Task: estimate the r2SCAN meta-GGA result for Pt$_{5}$Co$_{24}$ (space group I$\bar{4}$3m, #217) (species: B).
Answer: energy given off on taking up solid B 0.57 eV per B atom and mass that the first step takes up as B 4.1 %